## neutral F atom interacting with a neutral Bi atom in vacuum, lowest-lying state found, measured from the free-atom dissociation limit
scalar-relativistic r2SCAN results
remark: not checked against measurements; lacks spin-orbit coupling, which matters here
interaction energy (0.9 Å apart): 149.1 eV
interaction energy (1 Å apart): 93.77 eV
interaction energy (1.1 Å apart): 56.97 eV
interaction energy (1.2 Å apart): 33.35 eV
interaction energy (1.3 Å apart): 18.43 eV
interaction energy (1.4 Å apart): 9.107 eV

## neutral N atom interacting with a neutral Pb atom in vacuum, lowest-lying state found, measured from the free-atom dissociation limit
scalar-relativistic PBE0 results
remark: not checked against measurements; lacks spin-orbit coupling, which matters here
interaction energy (1.4 Å apart): 7.608 eV
interaction energy (1.5 Å apart): 3.137 eV
interaction energy (1.6 Å apart): 0.456 eV
interaction energy (1.8 Å apart): -1.795 eV
interaction energy (2 Å apart): -2.206 eV

## an isolated pair of neutral Ne and As atoms, lowest electronic state found, relative to the separate atoms
scalar-relativistic PBE0 results
remark: not checked against measurements
interaction energy (1 Å apart): 51.35 eV
interaction energy (1.1 Å apart): 31.92 eV
interaction energy (1.2 Å apart): 20.45 eV
interaction energy (1.3 Å apart): 13.54 eV
interaction energy (1.4 Å apart): 9.286 eV
interaction energy (1.5 Å apart): 6.616 eV

## neutral Hf atom interacting with a neutral Pt atom in vacuum, lowest-lying state found, measured from the free-atom dissociation limit
scalar-relativistic PBE0 results
remark: not checked against measurements
interaction energy (1 Å apart): 281.7 eV

## neutral F atom interacting with a neutral Ti atom in vacuum, lowest-lying state found, measured from the free-atom dissociation limit
scalar-relativistic r2SCAN results
remark: not checked against measurements; r2SCAN's free Ti atom has a configuration that isn't the lowest in CCSD(T)
interaction energy (1.3 Å apart): 0.918 eV
interaction energy (1.4 Å apart): -2.466 eV
interaction energy (1.5 Å apart): -4.438 eV

## an isolated pair of neutral S and Rb atoms, lowest electronic state found, relative to the separate atoms
scalar-relativistic PBE0 results
remark: not checked against measurements
interaction energy (1.1 Å apart): 80.76 eV
interaction energy (1.2 Å apart): 52.99 eV
interaction energy (1.3 Å apart): 34.90 eV
interaction energy (1.4 Å apart): 23.22 eV
interaction energy (1.5 Å apart): 15.73 eV
interaction energy (1.6 Å apart): 10.55 eV

## an isolated pair of neutral Sc and Rb atoms, lowest electronic state found, relative to the separate atoms
scalar-relativistic CCSD(T) results
remark: not checked against measurements
interaction energy (0.4 Å apart): 2662.0 eV
interaction energy (0.45 Å apart): 1877.6 eV
interaction energy (0.5 Å apart): 1368.3 eV
interaction energy (0.6 Å apart): 793.5 eV
interaction energy (0.7 Å apart): 497.5 eV
interaction energy (0.8 Å apart): 321.2 eV

## neutral Na atom interacting with a neutral Cd atom in vacuum, lowest-lying state found, measured from the free-atom dissociation limit
scalar-relativistic PBE0 results
remark: not checked against measurements
interaction energy (1.1 Å apart): 61.87 eV
interaction energy (1.2 Å apart): 40.18 eV
interaction energy (1.3 Å apart): 26.60 eV
interaction energy (1.4 Å apart): 18.05 eV
interaction energy (1.5 Å apart): 12.52 eV
interaction energy (1.6 Å apart): 8.851 eV

## neutral Fe atom interacting with a neutral Se atom in vacuum, lowest-lying state found, measured from the free-atom dissociation limit
scalar-relativistic PBE0 results
remark: not checked against measurements
interaction energy (0.25 Å apart): 9195.5 eV
interaction energy (0.3 Å apart): 6021.1 eV
interaction energy (0.35 Å apart): 4096.7 eV
interaction energy (0.4 Å apart): 2769.7 eV
interaction energy (0.45 Å apart): 1935.6 eV
interaction energy (0.5 Å apart): 1400.1 eV

## neutral Na atom interacting with a neutral Mg atom in vacuum, lowest-lying state found, measured from the free-atom dissociation limit
scalar-relativistic CCSD(T) results
remark: not checked against measurements
interaction energy (1.4 Å apart): 8.777 eV
interaction energy (1.5 Å apart): 6.824 eV
interaction energy (1.6 Å apart): 5.445 eV
interaction energy (1.8 Å apart): 3.501 eV
interaction energy (2 Å apart): 2.203 eV
interaction energy (2.2 Å apart): 1.310 eV

## an isolated pair of neutral Kr and Sr atoms, lowest electronic state found, relative to the separate atoms
scalar-relativistic ωB97M-V results
remark: not checked against measurements
interaction energy (1.3 Å apart): 70.51 eV
interaction energy (1.4 Å apart): 50.37 eV
interaction energy (1.5 Å apart): 36.21 eV
interaction energy (1.6 Å apart): 26.17 eV
interaction energy (1.8 Å apart): 13.72 eV
interaction energy (2 Å apart): 7.182 eV

## neutral Kr atom interacting with a neutral Mo atom in vacuum, lowest-lying state found, measured from the free-atom dissociation limit
scalar-relativistic ωB97M-V results
remark: not checked against measurements
interaction energy (2.2 Å apart): 2.157 eV
interaction energy (2.4 Å apart): 1.150 eV
interaction energy (2.6 Å apart): 0.599 eV
interaction energy (2.8 Å apart): 0.327 eV
interaction energy (3 Å apart): 0.190 eV
interaction energy (3.25 Å apart): 0.105 eV

## an isolated pair of neutral Mg and La atoms, lowest electronic state found, relative to the separate atoms
scalar-relativistic r2SCAN results
remark: not checked against measurements
interaction energy (0.6 Å apart): 727.9 eV
interaction energy (0.7 Å apart): 439.8 eV
interaction energy (0.8 Å apart): 271.3 eV

## neutral Se atom interacting with a neutral Sn atom in vacuum, lowest-lying state found, measured from the free-atom dissociation limit
scalar-relativistic Hartree-Fock results
remark: not checked against measurements
interaction energy (2.2 Å apart): -2.131 eV

## neutral Mo atom interacting with a neutral Xe atom in vacuum, lowest-lying state found, measured from the free-atom dissociation limit
scalar-relativistic LDA results
remark: not checked against measurements
interaction energy (0.35 Å apart): 8632.4 eV
interaction energy (0.4 Å apart): 5941.9 eV
interaction energy (0.45 Å apart): 4280.0 eV
interaction energy (0.5 Å apart): 3185.4 eV
interaction energy (0.6 Å apart): 1827.0 eV
interaction energy (0.7 Å apart): 1059.1 eV

## neutral N atom interacting with a neutral Y atom in vacuum, lowest-lying state found, measured from the free-atom dissociation limit
scalar-relativistic MP2 results
remark: not checked against measurements
interaction energy (0.15 Å apart): 9085.3 eV
interaction energy (0.2 Å apart): 5303.5 eV
interaction energy (0.25 Å apart): 3429.4 eV
interaction energy (0.3 Å apart): 2276.2 eV
interaction energy (0.35 Å apart): 1554.6 eV
interaction energy (0.4 Å apart): 1094.3 eV